DFT results

According to r2SCAN+rVV10, the reaction Zr-O + HCl → Zr-Cl + H-O of one molecule with one Zr-O bond in amorphous ZrO2 (at one 2.05 Å bond picked as typical, with the attacked Zr bonded to 7 O, and the leaving O to 3 Zr at angles of 98° and 140° to the bond, in the product) (remark: a learned potential made the glass; other bonds change too; the molecule falls apart with no barrier; the attacked bond doesn't fully break) has a r(Zr_attacked–O_leaving) of 2.22 Å, a distance between the attacked Zr and the Cl of the molecule of 2.60 Å, an internuclear distance r from the transferred H to the Cl of the attacking molecule of 2.55 Å and a d(O_leaving–H_transferred) of 1.00 Å.
According to optB86b-vdW, a bilayer of α-In2Se3-type In2S3 (fourfold side down) on α-In2Se3-type In2S3 (fourfold side up) sliding from AcBbA BcCaB to AcBbA CaAbC stacking (sites lettered from the bottom, anions in capitals) (remark: not checked against measurements; a layer's own planes slip at some shifts, so it may keep its form only by symmetry; sensitive to the choice of valence shells) has an EDW (shear wall, FK model) of 0.707 eV/nm, an energy per unit length of a tensile strain soliton (FK model) of 1.253 eV/nm and a tensile DW width (FK model) of 6.28 nm.
According to r²SCAN, Al at the (11-24)[1-100] symmetric tilt grain boundary of hcp Ru (substituting for Ru 1.2 Å from the boundary plane, one solute atom per 0.65 nm²) (remark: this method missed its lab check) has an E_seg vs. substitutional solute in bulk Ru (E_seg < 0: segregation favored) of -0.52 eV.
At the HSE06 ΔSCF on r2SCAN geometries level, the H_i-V_Hf associate in hafnon (hafnium(IV) silicate) (charge -3, atom: Si with 4 O at 1.58 to 1.66 Å, 2.8 Å from the defect) (remark: such values missed their lab check; the frozen core may make Si's shifts 10 to 20% too large) shows a Si 2p core-level shift relative to the perfect crystal of -1.40 eV.